DFT results

According to r2SCAN+rVV10, a parallel bilayer of GaSe sliding from AbbA BccB to AbbA CaaC stacking (at +4% biaxial strain, sites lettered from the bottom, anions in capitals) (remark: this method missed its lab check) has a Frenkel–Kontorova soliton width for a shear wall of 3.85 nm. According to rev-vdW-DF2, a parallel-stacked GaTe bilayer (GaSe structure) along the AbbA BccB → AbbA CaaC sliding path (sites lettered from the bottom, anions in capitals) (remark: the same calculation in r2SCAN+rVV10 missed its lab check; sensitive to the choice of valence shells) has a Frenkel–Kontorova soliton width for a shear wall of 3.83 nm. At the LDA level, an antiparallel bilayer of CdI2-type CaBr2 sliding from AbC AcB to AbC BaC stacking (sites lettered from the bottom, anions in capitals) (remark: the same calculation in r2SCAN+rVV10 missed its lab check) shows a Frenkel–Kontorova soliton width for a shear wall of 2.87 nm. According to rev-vdW-DF2, the AcBbA BcCaB to AcBbA CaAbC sliding transition in a bilayer of α-In2Se3-type Al2Se3 with the fourfold sides facing (sites lettered from the bottom, anions in capitals) (remark: the same calculation in r2SCAN+rVV10 missed its lab check; sensitive to the choice of valence shells) has a Frenkel–Kontorova soliton width for a shear wall of 4.69 nm. At the r2SCAN+rVV10 level, a bilayer of BiTeBr (Te-Bi-Br from the bottom) on BiTeBr (Br-Bi-Te from the bottom) sliding from AcB CaB to AcB AbC stacking (sites lettered from the bottom, anions in capitals) (remark: this method missed its lab check) shows a Frenkel–Kontorova soliton width for a shear wall of 2.83 nm. At the r2SCAN+rVV10 level, a bilayer of GaSe-type GaInSe2 (Se-In-Ga-Se from the bottom) on GaSe-type GaInSe2 (Se-Ga-In-Se from the bottom) sliding from AbbA BccB to AbbA CaaC stacking (sites lettered from the bottom, anions in capitals) (remark: this method missed its lab check) shows a Frenkel–Kontorova soliton width for a shear wall of 4.17 nm. At the r2SCAN+rVV10 level, an antiparallel-stacked CdBr2 bilayer (interlayer sliding, AbC AcB → AbC BaC) (sites lettered from the bottom, anions in capitals) (remark: this method missed its lab check) shows a Frenkel–Kontorova soliton width for a shear wall of 2.95 nm. According to r2SCAN+rVV10, an antiparallel-stacked CdI2 bilayer (interlayer sliding, AbC AcB → AbC BaC) (sites lettered from the bottom, anions in capitals) (remark: this method missed its lab check) has a Frenkel–Kontorova soliton width for a shear wall of 3.02 nm.